TaCo2B4 (space group Immm) | PET-OMat-S (machine-learned potential) | Hill-averaged shear modulus G_H: 176.0 GPa | VRH-averaged elastic modulus E: 440.0 GPa | ν_H: 0.250 | longitudinal sound velocity v_l (polycrystalline): 7.441 km/s | v_t (polycrystal): 4.296 km/s | Debye temperature derived from elastic moduli: 695.6 K
HgZn2CdSSe3 (space group Cm) | LDA | electron effective mass m*: 0.05 mₑ
Sc2GaAl (space group Pmma) | HSE06 | calculated band gap: 0.0 eV
CrMoSi4C6 (space group P3m1) | r2SCAN | total magnetic moment per atom: 0.2 μB per atom